[HSE12s] F6 K1 Rh1 (space group R-3): magnetic moment = 0.25 μ_B/atom
[DFT (LDA)] B1 F1 S1 (space group P21/m), neutral B-site vacancy (VB), 24-atom cell: computed largest gap near EF = 1.874 eV, computed energy of the lowest unoccupied state relative to the highest occupied state = 0.000 eV
[PET-OMat-S (machine-learned potential)] Mn1 Pt2 Zr1 (space group I4/mmm), neutral Zr-site vacancy (VZr), 32-atom cell, from the pure elements: defect formation energy = 2.85 eV
[DFT-r2SCAN] Ge5S2Se2Te (space group Cm), (010) surface, 5.9 Å film: conduction band minimum below the vacuum level = 4.18 eV
[DFT-r2SCAN] tungsten hemicarbide (space group P-31m), (11-20) face, 7.8 Å film: work function Φ = 3.92 eV; vs observed: W2C (phase not stated): work function 4.58 eV (Richardson value, A = 190 A/cm2K2, thermionic emission)
[TM] Cd2 Cu1 O8 P2 (space group P-1), (001) face, 19.5 Å film: conduction band minimum below the vacuum level = 5.11 eV
[HISS] Cu1 Mo1 Nb2 (space group P4/mmm): electronic density of states near the Fermi level (within about 0.4 eV) = 0.604 states/eV per atom
[DFT (LDA)] Pu1 Rh3 (space group Pm-3m): electronic density of states near the Fermi level (within about 0.2 eV) = 4.178 states/eV per atom, average vF = 1.053 10⁵ m/s